Calculated properties

[r²SCAN+rVV10 shifted to the HSE06 gap] LiCeBr₅ (C2/c): refractive index at long wavelengths = 1.99, electronic permittivity = 3.98, refractive index at 589 nm = 2.26, birefringence at long wavelengths = 0.100, birefringence at 589 nm = 0.118, onset of direct absorption at 1 per μm = 2.31 eV
[r²SCAN+rVV10 shifted to the HSE06 gap] AgHg3Cl8 (P-1): refractive index at long wavelengths = 2.10, electronic permittivity = 4.39, refractive index at 589 nm = 2.17, birefringence at long wavelengths = 0.381, birefringence at 589 nm = 0.366, onset of direct absorption at 1 per μm = 1.69 eV
[r²SCAN+rVV10 shifted to the HSE06 gap] KIn2PuCl6 (R3): refractive index at long wavelengths = 1.78, electronic permittivity = 3.16, refractive index at 589 nm = 1.81, birefringence at long wavelengths = 0.015, birefringence at 589 nm = 0.016, Abbe number = 34
[r²SCAN shifted to the HSE06 gap] Na₂CeNpN₄ (P2/m): refractive index at long wavelengths = 2.63, electronic permittivity = 6.90, refractive index at 589 nm = 2.89, birefringence at long wavelengths = 0.667, birefringence at 589 nm = 0.835, onset of direct absorption at 1 per μm = 2.43 eV
[r²SCAN shifted to the HSE06 gap] Ra2PuSnO6 (Fm-3m): refractive index at long wavelengths = 1.97, electronic permittivity = 3.87, refractive index at 589 nm = 2.00, Abbe number = 41, onset of direct absorption at 1 per μm = 3.60 eV, theoretical onset above band gap = 0.29 eV
[r²SCAN+U shifted to the HSE06 gap] NaMn₂MoF₈ (Cmmm): refractive index at long wavelengths = 1.51, electronic permittivity = 2.29, refractive index at 589 nm = 1.53, birefringence at long wavelengths = 0.028, birefringence at 589 nm = 0.029, Abbe number = 59
[r²SCAN+rVV10 shifted to the HSE06 gap] NaPb₂InCl₆ (R3): refractive index at long wavelengths = 2.02, electronic permittivity = 4.08, refractive index at 589 nm = 2.10, birefringence at long wavelengths = 0.005, birefringence at 589 nm = 0.014, Abbe number = 16
[r²SCAN+rVV10 shifted to the HSE06 gap] Cs2AgRhBr6 (Fm-3m): refractive index at long wavelengths = 2.32, electronic permittivity = 5.39, refractive index at 589 nm = 2.67, onset of direct absorption at 1 per μm = 2.34 eV, theoretical onset above band gap = 0.80 eV, onset of direct absorption at 10 per μm = 2.83 eV